| crystal | space group | case | theory | volume [Å³/atom] |
|---|---|---|---|---|
| CoNiGe4 | P4/mmm | - | PET-OMat-S (machine-learned potential) | 15.2 |
| TaNbPb2S4 | P-6m2 | 1 + 1 superlattice | PET-OMAD-S (machine-learned potential) | 21.3 |
| monoclinic PdNiGe₂ | P2₁/m | 1 + 1 superlattice | DFT-PBEsol | 14.9 |
| monoclinic ordered PbSnSTe₀.₅Se₀.₅ | Pm | 1 + 1 superlattice | PET-OMat-S (machine-learned potential) | 29.1 |